Calculated properties

## cubic Ga3 Mn1 Rh4 in Fd-3m
DFT-r2SCAN results
largest atomic moment: 3.93 μB
magnetisation: 0.50 T
size of the spin polarisation at Fermi level: 7 %
lead of parallel spins over the best other order: 38 meV per magnetic atom

## tetragonal distrontium stannate (Sr₂SnO₄) in P4₂/ncm
DFT-r2SCAN results
net magnetic moment: 0.00 μB per atom

## monoclinic F1 Ir1 O15 Pt7 in Pm
B3LYP results
largest atomic moment: 0.38 μB
magnetisation: 0.00 T

## cubic Au1 Sb1 Te1 in P2₁3
DFT-r2SCAN results
volume: 26.9 Å³ per atom